1. Al2Se5 in C2/m, no. 12: HSE06+D3 (remark: doubtful) direction-averaged hole mass mh (harmonic mean) 0.843 m_e